According to DFT (PBEsol), Ag4OS (space group P-43m, #215) has a minimum optical phonon frequency ω_min at the Γ point (imaginary modes negative) of 17.98 cm⁻¹.
At the PET-OMAD-S (machine-learned potential) level, 21R-SiC (applied [0001]–[1-100] shear of +4.5%) shows an elastic strain energy of 10.08 meV/atom and a shear stress of 6.924 GPa.